First-principles data

Task: estimate the DFT (r2SCAN) result for a Ga atom (bonded to 4 O; 2.71 Å from the defect) at an O vacancy holding one H (charge +1; as H on metal; the missing O was bonded to 3 Ga; nearest metals Ga at 1.6 Å, Ga at 2.1 Å, Ga at 2.7 Å, Ga at 2.8 Å and In at 3.3 Å) in melt-quenched amorphous InGaZnO₄ (quench rate 3 K/ps) (remark: not checked against measurements; a learned potential made the glass; includes a lasting rearrangement of the glass; without the cell's charged background, about 0.2 eV higher per unit of positive charge; with the core hole its sign may differ).
Answer: Ga 1s binding energy shift without final-state effects, relative to the Ga average in the defect-free film 0.15 eV and initial-state Ga 1s core-level binding energy shift relative to the same atom in the defect-free structure 0.10 eV